{"compound": "4H-SiC", "system": "Si-site vanadium, 4H structure, k site of the Si sublattice, defect charge -1, 2 unpaired spins, 1E20 defects/cm3, scattering by free electrons and holes omitted", "method": "HSE06 (partly with r2SCAN force constants) + T-matrix and Boltzmann transport", "remark": "the same calculation in r2SCAN missed its lab check on dopants that give free carriers; the defect's scattering is probably a little low; leaves out scattering by the defect's spin or reorientation; from a small supercell, whose images affect the defect strongly", "phonon thermal conductivity normal to the c-axis at room temperature [W m⁻¹ K⁻¹]": 246, "phonon thermal conductivity parallel to the c-axis at room temperature [W m⁻¹ K⁻¹]": 210}
{"compound": "alpha-Al2O3", "space_group": "R-3c", "system": "Mg on Al's site, charge -1, no free-carrier scattering, 1e20 defects/cm³, averaged over directions", "method": "HSE06 (partly with r2SCAN force constants) + T-matrix and Boltzmann transport", "remark": "the same calculation in r2SCAN missed its lab check on dopants that give free carriers; the defect's scattering is probably a little low", "κ_lat at room temperature with boundary scattering (L = 20 nm) [W m⁻¹ K⁻¹]": 12.4, "κ_lat at room temperature with boundary scattering (L = 100 nm) [W m⁻¹ K⁻¹]": 20.7, "κ_lat at room temperature with boundary scattering (L = 1000 nm) [W m⁻¹ K⁻¹]": 30.5}